Calculated properties

| formula | symmetry | method | remark | result |
|---|---|---|---|---|
| Ga2Al4SbPAs4 | C222 | PBE | doubtful | mean clamped-ion dielectric constant 11.38; directionally averaged long-wavelength refractive index 3.373 |
| Cs2PtClF5 | I4mm | r2SCAN | - | mean clamped-ion dielectric constant 2.407; directionally averaged long-wavelength refractive index 1.551; optical anisotropy Δn (ne − no) 0.038 |